With DFT-HSE06, we obtain for a normal Si–Si bond plus one extra O atom near the interface of SiO2 with strain-relaxed Si0.25Ge0.75(001) (0.7 Å into the Si0.25Ge0.75 from interface 2) (remark: one site in one model; not checked against measurements) an energy change upon passivation, with atoms supplied by or released as O2 molecules and the Fermi energy at the center of the Si0.25Ge0.75 bandgap (negative when exothermic) of -4.08 eV and a passivation reaction energy (negative if exothermic) from H2O, releasing H2 (Fermi level at mid-gap of Si0.25Ge0.75) of -1.47 eV.

With DFT-r2SCAN, we obtain for a regular As-As bond with an added O atom near the Al2O3/As-terminated GaAs(001) interface (1.0 Å into the GaAs from interface 1, the upper As-terminated (001) face of GaAs against Al2O3) (remark: one site in one model; the passivant doesn't stay bonded at the defect; includes a wider rearrangement of the stack; not checked against measurements) an energy change upon passivation, with atoms supplied by or released as O2 molecules and the Fermi energy at the center of the GaAs bandgap (negative when exothermic) of -2.38 eV and a passivation reaction energy (negative if exothermic) from H2O, releasing H2 (Fermi level at mid-gap of GaAs) of 0.10 eV.

With DFT-HSE06, we obtain for an N vacancy plus O close to the interface between Si3N4 and a polar face of Al0.25Ga0.75N (1.4 Å into the amorphous Si3N4 from interface 2, the N face, (000-1), of Al0.25Ga0.75N against Si3N4) (remark: one site in one model; not checked against measurements) an energy change upon passivation, with atoms supplied by or released as O2 molecules and the Fermi energy at the center of the Al0.25Ga0.75N bandgap (negative when exothermic) of -4.81 eV and a passivation reaction energy (negative if exothermic) from H2O, releasing H2 (Fermi level at mid-gap of Al0.25Ga0.75N) of -2.20 eV.